(100) La5CoAu2 surface (Pbam), 9.0 Å thin film; DFT (PBEsol); work function 2.75 eV
Ta3WSe8, neutral Ta vacancy defect (VTa) (site 1 of 3) in a sheet, simulation box of 36 atoms; HSEsol; work function 5.65 eV
(100) Rh2ZnIn2 surface (P4/mbm), 13.0 Å thin film; hybrid DFT (HSE06); work function 4.18 eV
Ti3MoC3 (Cmcm), (001) surface, 4.3 Å film; DFT (LDA); work function 4.27 eV
(110) Mn2FePdNi2 surface (P4mm), 5.8 Å thin film; DFT (PBEsol); work function 4.61 eV
(11-20) Au3Ag surface (P-6m2), 7.1 Å thin film; DFT (r2SCAN); work function 4.85 eV
(100) ThCr2Si2-type NpFe2Ge2 surface, 4.0 Å thin film; rev-vdW-DF2; work function 4.54 eV
LaGaAl3 (I4mm), (100) surface, 6.4 Å film; WC; work function 3.98 eV
(100) Ir3Se2Te4 surface (C2/m), 9.7 Å thin film; DFT (PBEsol); work function 4.74 eV
(10-10) NiAl5 surface (P-3m1), 4.9 Å thin film; DFT (r2SCAN); work function 4.19 eV
Y2NiZn (Fm-3m), (110) surface, 9.7 Å film; DFT (LDA); work function 2.75 eV
(100) Fe3Pt4Ni2 surface (C2/m), 15.7 Å thin film; AM05; work function 4.25 eV
(001) NbW surface (P4/nmm), 6.5 Å thin film; DFT (LDA); work function 4.13 eV
(110) In8Sn3 surface (C2/m), 4.3 Å thin film; DFT (r2SCAN); work function 4.16 eV
(001) LiUN2 surface (I4_1/amd), 11.0 Å thin film; PBEsol+SOC (remark: doubtful); work function 1.94 eV
(110) Ag9Cu surface (P4/m), 13.5 Å thin film; HISS; work function 3.92 eV
(110) GdHg surface (Pm-3m), 7.8 Å thin film; hybrid DFT (HSE06); work function 3.49 eV
Ca3RhIn3Ge2, slab model of the (10-10) surface, thickness: approx. 13 Å, indexing: ordered cell, substitution: Sr for outermost Ca; DFT (PBEsol); work function 2.79 eV
(311) Mn3Pt surface (Pm-3m), 6.5 Å thin film; BEEF-vdW (remark: doubtful); work function 4.36 eV
GeSeTe (Pmm2), sheet, 2 layers; rVV10 (remark: doubtful); work function 4.86 eV
(010) CoPTe surface (P2_1/c), 8.7 Å thin film; hybrid DFT (HSE06) (remark: doubtful: the run may have ended in a false, metastable or unconverged electronic or spin state); work function 4.72 eV
(10-10) Ti6PtTe2 surface (P-62m), 12.5 Å thin film; r2SCAN+SOC; work function 3.77 eV
(010) PrIrGe surface (Pnma), 4.4 Å thin film; DFT (PBEsol); work function 3.38 eV
(010) Ca3Mg2In3 surface (Immm), 7.4 Å thin film; hybrid DFT (HSE06); work function 3.27 eV